Simulation summary

Q: What does r2SCAN give for TaGaAl2 (I4/mmm)?
A: The volume is 15.6 Å^3/atom.

Task: estimate the r2SCAN result for CaPbLaF7 (Imm2).
Answer: volume 14.2 Å^3/atom